compound; symmetry; theory; result
reedmergnerite (NaSi3BO8); -; r²SCAN; "mean Bader basin volume (Na) 8.8 Å³; mean Bader basin volume (Si) 2.7 Å³; mean Bader basin volume (B) 1.1 Å³; mean Bader basin volume (O) 16.1 Å³"
Li2ScPaTe4; P2/m; r²SCAN+rVV10; "mean Bader basin volume (Li) 4.2 Å³; mean Bader basin volume (Sc) 12.4 Å³; mean Bader basin volume (Pa) 23.6 Å³; mean Bader basin volume (Te) 43.4 Å³"
BiSc5Se4; Immm; r²SCAN; "mean Bader basin volume (Bi) 37.1 Å³; mean Bader basin volume (Sc) 11.9 Å³; mean Bader basin volume (Se) 30.2 Å³"
Ba3Zn5; P63/mmc; r²SCAN; "mean Bader basin volume (Ba) 30.9 Å³; mean Bader basin volume (Zn) 25.7 Å³"
Rb2VIBr5; Imm2; r²SCAN+U+rVV10; "mean Bader basin volume (Rb) 28.3 Å³; mean Bader basin volume (V) 9.5 Å³; mean Bader basin volume (I) 43.1 Å³; mean Bader basin volume (Br) 36.4 Å³"
PuPoO4; I4_1/amd; r²SCAN+U; "mean Bader basin volume (Pu) 15.4 Å³; mean Bader basin volume (Po) 14.8 Å³; mean Bader basin volume (O) 12.4 Å³"
Hf3Cu5; P4/mmm; r²SCAN; "mean Bader basin volume (Hf) 14.6 Å³; mean Bader basin volume (Cu) 15.7 Å³"
Tm2Co2Al; Immm; r²SCAN; "mean Bader basin volume (Tm) 16.1 Å³; mean Bader basin volume (Co) 20.9 Å³; mean Bader basin volume (Al) 15.0 Å³"
Sc8RuGa2; C2/m; r²SCAN; "mean Bader basin volume (Sc) 14.5 Å³; mean Bader basin volume (Ru) 42.1 Å³; mean Bader basin volume (Ga) 36.7 Å³"
La4Pd12Ge; Im-3m; r²SCAN; "mean Bader basin volume (La) 19.1 Å³; mean Bader basin volume (Pd) 18.9 Å³; mean Bader basin volume (Ge) 15.0 Å³"
IrSeCl; P3m1; r²SCAN+rVV10; "mean Bader basin volume (Ir) 17.0 Å³; mean Bader basin volume (Se) 23.1 Å³; mean Bader basin volume (Cl) 23.1 Å³"
LaPt2Ga2; P4/nmm; r²SCAN; "mean Bader basin volume (La) 21.1 Å³; mean Bader basin volume (Pt) 24.2 Å³; mean Bader basin volume (Ga) 14.0 Å³"
NaGeTaO5; C2/c; r²SCAN; "mean Bader basin volume (Na) 8.8 Å³; mean Bader basin volume (Ge) 7.8 Å³; mean Bader basin volume (Ta) 8.9 Å³; mean Bader basin volume (O) 15.5 Å³"
NaLi3Zr2S6; C2/m; r²SCAN; "mean Bader basin volume (Na) 8.3 Å³; mean Bader basin volume (Li) 3.8 Å³; mean Bader basin volume (Zr) 12.6 Å³; mean Bader basin volume (S) 30.2 Å³"
hexagonal rubidium hexafluoromanganate(IV); -; r²SCAN+U; "mean Bader basin volume (Rb) 24.3 Å³; mean Bader basin volume (Mn) 6.2 Å³; mean Bader basin volume (F) 15.0 Å³"
Hf2MnIr; P4/mmm; r²SCAN; "mean Bader basin volume (Hf) 13.2 Å³; mean Bader basin volume (Mn) 16.6 Å³; mean Bader basin volume (Ir) 22.6 Å³"
YSc15Zr4; P4/mmm; r²SCAN; "mean Bader basin volume (Y) 25.4 Å³; mean Bader basin volume (Sc) 19.4 Å³; mean Bader basin volume (Zr) 45.7 Å³"
Li4ZnTeO6; C2; r²SCAN; "mean Bader basin volume (Li) 3.0 Å³; mean Bader basin volume (Zn) 8.6 Å³; mean Bader basin volume (Te) 8.3 Å³; mean Bader basin volume (O) 13.8 Å³"
Ag2NiMn2S6; C2/m; r²SCAN; "mean Bader basin volume (Ag) 26.0 Å³; mean Bader basin volume (Ni) 10.1 Å³; mean Bader basin volume (Mn) 9.0 Å³; mean Bader basin volume (S) 23.0 Å³"
Cr2FeNi9; P4/mmm; r²SCAN; "mean Bader basin volume (Cr) 9.8 Å³; mean Bader basin volume (Fe) 10.0 Å³; mean Bader basin volume (Ni) 11.4 Å³"
SrNiSn2; Pnma; r²SCAN; "mean Bader basin volume (Sr) 20.2 Å³; mean Bader basin volume (Ni) 18.1 Å³; mean Bader basin volume (Sn) 30.6 Å³"
C7H7BrSe; Pna2_1; r²SCAN+rVV10; "mean Bader basin volume (C) 10.8 Å³; mean Bader basin volume (H) 6.2 Å³; mean Bader basin volume (Se) 30.1 Å³; mean Bader basin volume (Br) 37.4 Å³"
Ca2AgFeO3Se; P4/nmm; r²SCAN; "mean Bader basin volume (Ag) 17.7 Å³; mean Bader basin volume (Ca) 12.4 Å³; mean Bader basin volume (Fe) 8.0 Å³; mean Bader basin volume (O) 14.1 Å³; mean Bader basin volume (Se) 27.7 Å³"
Y8CuGe5; I-4; r²SCAN; "mean Bader basin volume (Y) 17.3 Å³; mean Bader basin volume (Cu) 31.0 Å³; mean Bader basin volume (Ge) 34.7 Å³"